* modified-fluorite RuO₂: HSE06 electronic density of states near the Fermi level (within about 0.4 eV) 0.282 states/eV per atom
* NaFeP (space group P4/nmm): PBEsol cell volume per atom 16 Å³ per atom
* In4Ga3P6As (space group R3m), Ge substituting for P (site 1 of 6), 1 in 18: MS1 (remark: doubtful: it includes the strain energy of another functional's geometry) substitution energy E_sub 1.2 eV
* mullite-type Bi₂Al₄O₉, Ru substitutional on Bi (Ru_Bi), 1 in 4: PBEsol+DMFT largest long-lived d-shell local moment in the paramagnetic state 0.953 μB, max. instantaneous d moment 1.361 μB
* TiAu₄Zn₃ (space group Cmmm): SCAN computed bandgap 0.0 eV
* Sc₂NiAl (space group P4/mmm): LDA (remark: doubtful: it includes the strain energy of another functional's geometry) enthalpy of formation -0.5 eV atom⁻¹
* ordered Ba₀.₅Ca₁.₅Ge (1 1 0) surface (space group Pmc2₁), 13.0 Å film: r²SCAN+D3(BJ)-ATM+SOC (remark: doubtful: it includes the strain energy of another functional's geometry) E_surf 0.8 J m-2
* CsNiF₃ (space group R3m), Mn substitutional on Ni (Mn_Ni) (site 1 of 2), 1 in 6: r²SCAN+rVV10 total magnetic moment per cell 7 μB, maximum site-projected spin moment 4.385 μB
* Mg₂Cd₂SeTe₃ (space group C2), neutral Mg-site vacancy (V_Mg) (next to 1 Se and 3 Te), 32-atom cell: r²SCAN average nearest-neighbor outward relaxation at the defect site -0.145 Å, largest displacement magnitude among host-lattice atoms 0.270 Å
* TiCrMnAl (space group F-43m), (110) surface, 6.3 Å film: LDA net spin moment 1.1 μ_B/atom
* Cs₂RbAsF₆ (1 1 0) surface (space group Fm3̄m), 13.3 Å film: HSE06 electron affinity (EA) 1.0 eV
* tetragonal CsSrCl₃: BLYP enthalpy of formation -2.6 eV atom⁻¹
* Ga₃As₂Sb (1 1 0) surface (space group Cmc2₁), 8.1 Å film: HSE06 ionization potential (IP) 5.4 eV
* Ca₃ZnAl₃Sn₂ (space group P31m), neutral Zn interstitial (Znᵢ), 27-atom cell, from the pure elements: PET-OMat-S (machine-learned potential) defect formation enthalpy ΔHf 1.2 eV
* Nb₂MoWSe₈ (space group Pmm2): r²SCAN+rVV10 enthalpy of formation -0.8 eV atom⁻¹
* SrPtAgGa₂ (space group Cmme), Li substitutional on Ag (Li_Ag), 1 in 6: PBEsol electronic density of states near the Fermi level (within about 0.4 eV) 0.533 states/eV per atom